DFT results

Formula & Space group & Theory & Result \\
\hline
AgPd$_{2}$F$_{6}$ (silver palladium fluoride) & C2/m & r2SCAN & d$_{NN}$(Pd–F) 1.95 Å; d$_{NN}$(Ag–F) 2.13 Å \\
NbAsO$_{4}$ & P2$_{1}$ & r2SCAN & d$_{NN}$(As–O) 1.78 Å; d$_{NN}$(Nb–O) 1.82 Å \\
TiSnS$_{3}$ (titanium tin sulfide) & Pnma & r2SCAN+rVV10 & d$_{NN}$(Ti–S) 2.42 Å; d$_{NN}$(Sn–S) 2.57 Å \\
K$_{3}$TlFe$_{2}$Cl$_{9}$ (potassium thallium iron chloride) & Cm & r2SCAN+U+rVV10 & d$_{NN}$(Fe–Cl) 2.34 Å; d$_{NN}$(Tl–Cl) 2.93 Å; d$_{NN}$(K–Cl) 2.99 Å \\
Ti$_{2}$Rh$_{6}$B (titanium rhodium boride) & Fm$\bar{3}$m & r2SCAN & d$_{NN}$(Rh–B) 2.02 Å; d$_{NN}$(Ti–Rh) 2.77 Å \\
CsNaZnTe2 & C2/c & r2SCAN+rVV10 & d$_{NN}$(Zn–Te) 2.66 Å; d$_{NN}$(Na–Te) 3.02 Å; d$_{NN}$(Cs–Te) 3.87 Å \\
intermetallic MoCrAl & I4mm & r2SCAN & d$_{NN}$(Mo–Cr) 2.55 Å; d$_{NN}$(Cr–Al) 2.69 Å \\
La$_{5}$YP$_{6}$ (lanthanum yttrium phosphide) & C2/m & r2SCAN+rVV10 & d$_{NN}$(Y–P) 2.93 Å; d$_{NN}$(La–P) 2.99 Å \\
PbLa$_{2}$F$_{8}$ (lead lanthanum fluoride) & C2/m & r2SCAN & d$_{NN}$(La–F) 2.38 Å; d$_{NN}$(Pb–F) 2.52 Å \\
intermetallic YPd$_{6}$Zn$_{6}$ & Immm & r2SCAN & d$_{NN}$(Zn–Zn) 2.54 Å; d$_{NN}$(Pd–Zn) 2.60 Å; d$_{NN}$(Y–Pd) 2.97 Å \\
Y$_{2}$Ru$_{3}$Ge$_{5}$ (yttrium ruthenium germanide) & Ibam & r2SCAN & d$_{NN}$(Ru–Ge) 2.40 Å; d$_{NN}$(Y–Ge) 2.97 Å \\
Ba$_{2}$ScSnTe$_{5}$ (barium scandium tin telluride) & Cmc2$_{1}$ & r2SCAN+rVV10 & d$_{NN}$(Sn–Te) 2.86 Å; d$_{NN}$(Sc–Te) 2.88 Å; d$_{NN}$(Ba–Te) 3.40 Å \\
Cs$_{2}$SeBr$_{2}$Cl$_{4}$ & I4/mmm & r2SCAN+rVV10 & d$_{NN}$(Se–Cl) 2.42 Å; d$_{NN}$(Se–Br) 2.58 Å; d$_{NN}$(Cs–Cl) 3.65 Å \\
MgPH & C2 & r2SCAN & d$_{NN}$(P–H) 1.42 Å; d$_{NN}$(Mg–P) 2.58 Å \\
Ti$_{2}$VPtN (titanium vanadium platinum nitride) & P4/mmm & r2SCAN & d$_{NN}$(V–N) 1.95 Å; d$_{NN}$(Ti–N) 2.06 Å; d$_{NN}$(Ti–Pt) 2.83 Å \\
Sb3Te2Se2 & C2/m & r2SCAN+rVV10 & d$_{NN}$(Sb–Se) 2.84 Å; d$_{NN}$(Sb–Te) 2.96 Å \\
TlRu$_{2}$O$_{8}$ (thallium ruthenium oxide) & C2/m & r2SCAN & d$_{NN}$(Ru–O) 1.70 Å; d$_{NN}$(Tl–O) 2.84 Å \\
Mg$_{3}$IO$_{6}$ & R$\bar{3}$ & r2SCAN & d$_{NN}$(I–O) 1.88 Å; d$_{NN}$(Mg–O) 2.01 Å \\
CaCuIrO$_{5}$ (calcium copper iridium oxide) & P$\bar{1}$ & r2SCAN+U & d$_{NN}$(Ir–O) 1.85 Å; d$_{NN}$(Cu–O) 1.86 Å; d$_{NN}$(Ca–O) 2.29 Å \\
InSb$_{4}$F$_{13}$ & I$\bar{4}$ & r2SCAN & d$_{NN}$(Sb–F) 1.95 Å; d$_{NN}$(In–F) 2.74 Å \\
Zr$_{2}$CS & R3m & r2SCAN & d$_{NN}$(Zr–C) 2.29 Å; d$_{NN}$(Zr–S) 2.69 Å \\
TiNi$_{5}$As (titanium nickel arsenide) & P4/mmm & r2SCAN & d$_{NN}$(Ni–As) 2.35 Å; d$_{NN}$(Ni–Ni) 2.53 Å; d$_{NN}$(Ti–Ni) 2.53 Å \\
NaCdPSe$_{4}$ & I$\bar{4}$ & r2SCAN+rVV10 & d$_{NN}$(P–Se) 2.21 Å; d$_{NN}$(Cd–Se) 2.64 Å; d$_{NN}$(Na–Se) 2.82 Å \\
NaLi8NSe3 & Pm-3m & r2SCAN & d$_{NN}$(Li–N) 2.11 Å; d$_{NN}$(Li–Se) 2.67 Å; d$_{NN}$(Na–Se) 2.90 Å \\